compound, symmetry, method, energy of formation [eV per atom]
Rh4O3, P4_2/nmc, r2SCAN, -0.4
SrFe4O7, P-31c, r2SCANh, -2.1